r2SCAN predicts that a Si dangling bond (backed by three O) with added H near the interface of SiO2 on Si(111) (4.8 angstroms inside the SiO2 (amorphous) from interface 2) (remark: one site in one model; this method missed its lab check) has a Si-H bond length (charge state 0) of 1.460 Å, a harmonic Si-H stretch wavenumber (charge state 0) of 2342 cm-1, an anharmonic Si-H stretch wavenumber (charge state 0) of 2278 cm-1, a harmonic Si-D stretch wavenumber (charge state 0) of 1685 cm-1 and an anharmonic Si-D stretch wavenumber (charge state 0) of 1651 cm-1.
ωB97X-D3(BJ) gives gaseous Si2H4 (name: disilene) a Si-H bond length of 1.475 Å and a Si-Si distance of 2.111 Å.
r2SCAN gives an O vacancy with added H and OH near the interface of amorphous SiO2 on amorphous InGaZnO4 (model 2) (5.7 Å into the amorphous SiO2 from interface 1) (remark: one site in one model; this method missed its lab check) a Si-H bond length (charge state 0) of 1.453 Å, a harmonic Si-H stretch wavenumber (charge state 0) of 2413 cm-1, an anharmonic Si-H stretch wavenumber (charge state 0) of 2360 cm-1, a harmonic Si-D stretch wavenumber (charge state 0) of 1736 cm-1 and an anharmonic Si-D stretch wavenumber (charge state 0) of 1708 cm-1.
r2SCAN gives a Si dangling bond (backed by two Si and one O) with added H near the interface of La-doped HfO2/SiO2 on Si(001) (0.5 Å into the Si from interface 1, the upper (001) face of Si against SiO2) (remark: one site in one model; this method missed its lab check) a Si-H bond length (charge state 0) of 1.485 Å, a harmonic Si-H stretch wavenumber (charge state 0) of 2196 cm-1, an anharmonic Si-H stretch wavenumber (charge state 0) of 2125 cm-1, a harmonic Si-D stretch wavenumber (charge state 0) of 1580 cm-1 and an anharmonic Si-D stretch wavenumber (charge state 0) of 1543 cm-1.
r2SCAN gives a Si dangling bond with two Si back bonds and one O back bond near the Si(001)/Al2O3 interface after H addition (depth 0.6 Å in the Si, lower (001) face against Al2O3, interface 2) (remark: one site in one model; this method missed its lab check) a Si-H bond length (charge state 0) of 1.485 Å, a harmonic Si-H stretch wavenumber (charge state 0) of 2181 cm-1, an anharmonic Si-H stretch wavenumber (charge state 0) of 2107 cm-1, a harmonic Si-D stretch wavenumber (charge state 0) of 1569 cm-1 and an anharmonic Si-D stretch wavenumber (charge state 0) of 1531 cm-1.